With r²SCAN+rVV10, we obtain for the etch step (*O)3SiF + CF3(g) → (*O)2SiF(CF3) + *O• (CF3• breaking the Si-O back bond, from the Si side) on α-cristobalite SiO2(101) with 4.9 F per nm² (1.63 nm² cell) (remark: charges from the smooth valence density) an AIM atomic charge of the reacting O at the TS geometry of -1.00 e, an AIM atomic charge of the reacting Si at the TS geometry of 3.18 e and an AIM atomic charge of the reacting C at the TS geometry of 1.26 e.